{"formula": "CH₃OH(ads) → CH₂OH(ads) + H(ads) on acetylacetonate-covered Ir(111) (1.9 ligands/nm²)", "case": "1.61 nm² cell, acac: acetylacetonate", "xc": "RPBE//rev-vdW-DF2", "remark": "the reactant is unbound in this method, so this means little", "activation energy from the adsorbed reactant [eV]": 0.58}
{"formula": "splitting of surface-bound CH₃CH(CH₃)OH into surface-bound CH₃CH(CH₂)OH and H on the ruthenium (0001) surface already carrying 1.9 cyclopentadienyl ligands per square nanometer", "case": "periodic surface cell of 1.59 square nanometres", "xc": "optB88-vdW//rev-vdW-DF2", "remark": "the same calculation in rev-vdW-DF2 missed its lab check on clean surfaces' barriers", "activation energy from the adsorbed reactant [eV]": 0.83}
{"formula": "the reaction RuH(PF3)3* → RuH(PF3)2* + PF3* on Al/Ru-terminated RuAl(110)", "xc": "RPBE//rev-vdW-DF2", "remark": "an earlier saddle may be higher", "activation energy from the adsorbed reactant [eV]": 0.26}
{"formula": "Mo(NH)(CO)₄_ads → Mo(NH)(CO)₃_ads + CO_ads on Mo₂N(001) (β phase, Mo/N surface termination)", "xc": "RPBE//rev-vdW-DF2", "remark": "an earlier saddle may be higher", "activation energy from the adsorbed reactant [eV]": 0.31}
{"formula": "reaction Al(N(CH3)2)3Cl* → Al(N(CH3)2)2Cl* + N(CH3)2* on Al/Cu-terminated θ-CuAl2(101)", "xc": "optB88-vdW//rev-vdW-DF2", "remark": "the same calculation in rev-vdW-DF2 missed its lab check; the surface itself rearranges; the barrier may be too low, as DFT didn't follow the whole path", "activation energy from the adsorbed reactant [eV]": 0.14}
{"formula": "dissociation of adsorbed CH₂CCHCCH₂ to adsorbed CH₂CCCCH₂ and H on Sc/Si-terminated ScSi(010) (unit cell with c < a < b)", "xc": "RPBE//rev-vdW-DF2", "activation energy from the adsorbed reactant [eV]": 1.19}
{"formula": "decomposition of surface-bound Si₂Cl₆ to 2 surface-bound SiCl₃ fragments on cobalt/silicon-terminated CoSi₂(110)", "xc": "optB88-vdW//rev-vdW-DF2", "remark": "the same calculation in rev-vdW-DF2 missed its lab check; DFT didn't follow the whole path", "activation energy from the adsorbed reactant [eV]": 0.42, "transition-state energy referenced to the vapor-phase reactant [eV]": -0.33}
{"formula": "surface decomposition of AlH₂I* to AlHI* + H* on the Al termination of NiAl(100)", "xc": "rev-vdW-DF2", "remark": "this method missed its lab check", "activation energy from the adsorbed reactant [eV]": 0.41, "transition-state energy referenced to the vapor-phase reactant [eV]": -2.45}
{"formula": "reaction Ti(N(CH3)2)3(Cp)* → Ti(N(CH3)2)2(Cp)* + N(CH3)2* on Si/Ti-terminated C54-TiSi2(131) (axes a < b < c)", "xc": "optB88-vdW//rev-vdW-DF2", "remark": "the same calculation in rev-vdW-DF2 missed its lab check; an adsorbate's ring lies on the surface, and has nearly left its metal", "activation energy from the adsorbed reactant [eV]": 0.95}
{"formula": "dissociation of adsorbed SiH₂Cl₂ into adsorbed SiH₂Cl and Cl on the Ni-covered, Si-terminated NiSi₂(111) surface (15.6 Ni nm⁻²)", "case": "periodic surface cell of 1.15 square nanometres", "xc": "RPBE//rev-vdW-DF2", "remark": "an adsorbed state may be short-lived; it may split as it lands", "activation energy from the adsorbed reactant [eV]": 0.41}
{"formula": "reaction SiCl4* → SiCl3* + Cl* on Si-terminated PtSi(011) (axes b < a < c) precovered with 5.1 Cl per nm²", "case": "periodic surface cell of 1.58 square nanometres", "xc": "rev-vdW-DF2", "remark": "this method missed its lab check on clean surfaces' barriers; the barrier may be too high, as the path starts above the reactants' lowest state; the layer rearranges into a higher form than its reference, and a lower one may exist", "activation energy from the adsorbed reactant [eV]": 1.91, "transition-state energy referenced to the vapor-phase reactant [eV]": 1.65, "transition-state energy relative to that on the clean surface, both referenced to the gas phase [eV]": 1.52}
{"formula": "CHCHCHCHC* → CHCCHCHC* + H* step on the (001) face of Al/Cu-terminated η2-CuAl, indexed with b < c < a", "xc": "RPBE//rev-vdW-DF2", "activation energy from the adsorbed reactant [eV]": 1.60}
{"formula": "step Rh(C8H12)* → Rh* + C8H12* on Rh(100)", "case": "cod: 1,5-cyclooctadiene", "xc": "r²SCAN+rVV10//rev-vdW-DF2", "remark": "the same calculation in rev-vdW-DF2 missed its lab check; the path may rise further; only an estimate, as no saddle converged", "activation energy from the adsorbed reactant [eV]": 1.46}
{"formula": "the reaction BH3* → BH2* + H* on Mo(321) precovered with 6.3 I per nm²", "case": "1.11 nm² cell", "xc": "RPBE//rev-vdW-DF2", "activation energy from the adsorbed reactant [eV]": 0.42, "reverse activation barrier from the separately adsorbed products [eV]": 0.80, "transition-state energy relative to that on the clean surface, both referenced to the gas phase [eV]": 1.06}
{"formula": "decomposition of surface-bound CH₃CCH to surface-bound CH₃CC and hydrogen adatom on W(110)", "xc": "RPBE//rev-vdW-DF2", "activation energy from the adsorbed reactant [eV]": 1.15, "transition-state energy referenced to the vapor-phase reactant [eV]": -2.37}
{"formula": "MoI₄* → MoI₃* + I* over Si-terminated tetragonal MoSi₂(112) in the presence of 4.0 N(CH₃)₂ per nm²", "case": "periodic surface cell of 1.24 square nanometres", "xc": "optB88-vdW//rev-vdW-DF2", "remark": "the same calculation in rev-vdW-DF2 missed its lab check on clean surfaces' barriers; it may split as it lands; the saddle has no imaginary mode on a rigid slab; the layer rearranges into a higher form than its reference, and a lower one may exist", "activation energy from the adsorbed reactant [eV]": 0.97}
{"formula": "decomposition of surface-bound CH₃CH₂I to surface-bound CH₃CHI and hydrogen adatom on Co(0001)", "xc": "r²SCAN+rVV10//rev-vdW-DF2", "remark": "the same calculation in rev-vdW-DF2 missed its lab check; the path may rise further; only an estimate, as no saddle converged; a reactant or product has no intact minimum; further bonds break past the saddle", "activation energy from the adsorbed reactant [eV]": 0.03, "transition-state energy referenced to the vapor-phase reactant [eV]": -1.17}
{"formula": "reaction CoCp2* → Co(Cp)* + (Cp)* on Co/Si-terminated CoSi(100) precovered with 20.5 Co per nm²", "case": "periodic surface cell of 1.56 square nanometres", "xc": "optB88-vdW//rev-vdW-DF2", "remark": "the same calculation in rev-vdW-DF2 missed its lab check on clean surfaces' barriers; it may split as it lands; the path may rise further; only an estimate, as no saddle converged", "activation energy from the adsorbed reactant [eV]": 1.09}
{"formula": "H loss from cyclo[CCH₂CHCHCH]* to the surface, giving cyclo[CCHCHCHCH]* + H*, on Hf/N-terminated HfN(100)", "xc": "rev-vdW-DF2", "remark": "this method missed its lab check", "activation energy from the adsorbed reactant [eV]": 0.73}
{"formula": "the reaction SiH3Cl* → SiH3* + Cl* on Ni/Si-terminated NiSi(111) precovered with 1.9 Me-amd per nm²", "case": "1.54 nm² cell, Me-amd: N,N'-dimethylacetamidinate", "xc": "rev-vdW-DF2", "remark": "this method missed its lab check on clean surfaces' barriers; an adsorbed state may be short-lived; the saddle has no imaginary mode on a rigid slab; the layer rearranges into a higher form than its reference, and a lower one may exist; the search may have missed a lower arrangement of the layer; a lower path, on which other bonds change too, may exist; the barrier may be too low, as DFT didn't follow the whole path; getting through the layer probably has a higher barrier", "activation energy from the adsorbed reactant [eV]": 0.51}
{"formula": "the reaction CH3CHCH2N(CH3)CH3* → CH3CHCHN(CH3)CH3* + H* on Al-terminated Ni2Al3(10-11)", "xc": "rev-vdW-DF2", "remark": "this method missed its lab check", "activation energy from the adsorbed reactant [eV]": 1.37}
{"formula": "surface reaction PF(ads) → F(ads) + P(ads) on Si-terminated Mo₅Si₃(110)", "xc": "rev-vdW-DF2", "remark": "this method missed its lab check", "activation energy from the adsorbed reactant [eV]": 0.18}
{"formula": "reaction AlH2(EtCp)* → AlH2* + (EtCp)* on Al/Co-terminated CoAl(110)", "xc": "RPBE//rev-vdW-DF2", "remark": "an adsorbate's ring lies on the surface, and has nearly left its metal; the saddle has no imaginary mode on a rigid slab; may include the slab's own magnetism", "activation energy from the adsorbed reactant [eV]": 0.35}
{"formula": "the reaction CH3NH2* → CH3* + NH2* on Pt(111)", "xc": "RPBE//rev-vdW-DF2", "activation energy from the adsorbed reactant [eV]": 2.44, "transition-state energy referenced to the vapor-phase reactant [eV]": 1.78}
{"formula": "SiH₂I₂* dissociation to SiHI₂* + H* on the (110) face of Si-terminated Mo₃Si carrying 3.7 PF₃ per nm²", "case": "periodic surface cell of 1.35 square nanometres", "xc": "optB88-vdW//rev-vdW-DF2", "remark": "the same calculation in rev-vdW-DF2 missed its lab check on clean surfaces' barriers; the layer rearranges into a higher form than its reference, and a lower one may exist; the saddle is mainly another motion than the bond's breaking", "activation energy from the adsorbed reactant [eV]": 0.01, "transition-state energy referenced to the vapor-phase reactant [eV]": -0.96, "transition-state energy relative to that on the clean surface, both referenced to the gas phase [eV]": 0.69}
{"formula": "the reaction H2* → 2 H* on Ru/Si-terminated CsCl-type RuSi(110) precovered with 6.2 P per nm²", "case": "0.97 nm² cell", "xc": "optB88-vdW//rev-vdW-DF2", "remark": "the same calculation in rev-vdW-DF2 missed its lab check on clean surfaces' barriers", "activation energy from the adsorbed reactant [eV]": 0.77, "reverse activation barrier from the separately adsorbed products [eV]": 0.69, "transition-state energy referenced to the vapor-phase reactant [eV]": 0.67}
{"formula": "reaction O2* → 2 O* on Si-terminated ZrSi2(021) (axes c < a < b)", "xc": "rev-vdW-DF2", "remark": "this method missed its lab check; it probably has a faster way to split; the saddle is mainly another motion than the bond's breaking", "activation energy from the adsorbed reactant [eV]": 0.08, "transition-state energy referenced to the vapor-phase reactant [eV]": -2.83}
{"formula": "the reaction NiCl2* → NiCl* + Cl* on Ni-terminated δ-Ni2Si(100) (axes b < a < c) precovered with 7.6 CH3 per nm²", "case": "1.05 nm² cell", "xc": "rev-vdW-DF2", "remark": "this method missed its lab check on clean surfaces' barriers; the saddle has no imaginary mode on a rigid slab; the layer rearranges into a higher form than its reference, and a lower one may exist; the search may have missed a lower arrangement of the layer", "activation energy from the adsorbed reactant [eV]": 0.30, "transition-state energy referenced to the vapor-phase reactant [eV]": -1.25, "transition-state energy relative to that on the clean surface, both referenced to the gas phase [eV]": 2.42}
{"formula": "dissociation of adsorbed TaBr₅ into adsorbed TaBr₄ and Br on the H-covered, Si-terminated TaSi₂(101̄2) surface (13.8 H nm⁻²)", "case": "periodic surface cell of 1.53 square nanometres", "xc": "rev-vdW-DF2", "remark": "this method missed its lab check on clean surfaces' barriers; it may split as it lands", "activation energy from the adsorbed reactant [eV]": 0.68}
{"formula": "elementary step CH₃CH₂CH* → CH₃CH₂C* + H* at the Si/Ti-terminated (0001) surface of Ti₅Si₃", "xc": "rev-vdW-DF2", "remark": "this method missed its lab check; the program warned about an electronic state", "activation energy from the adsorbed reactant [eV]": 0.47}
{"formula": "CH₃CH₂CH* → CH₃CH₂C* + H* on Si-terminated HfSi(210) (b < c < a)", "xc": "optB88-vdW//rev-vdW-DF2", "remark": "the same calculation in rev-vdW-DF2 missed its lab check", "activation energy from the adsorbed reactant [eV]": 1.10}
{"formula": "the reaction Al(N(CH3)2)3* → Al(N(CH3)2)2* + N(CH3)2* on Al/Sc-terminated Al3Sc(111) precovered with 2.0 Me-amd per nm²", "case": "2.03 nm² cell, Me-amd: N,N'-dimethylacetamidinate", "xc": "r²SCAN+rVV10//rev-vdW-DF2", "remark": "the same calculation in rev-vdW-DF2 missed its lab check on clean surfaces' barriers", "activation energy from the adsorbed reactant [eV]": 0.71, "transition-state energy referenced to the vapor-phase reactant [eV]": -0.97, "transition-state energy relative to that on the clean surface, both referenced to the gas phase [eV]": 0.65}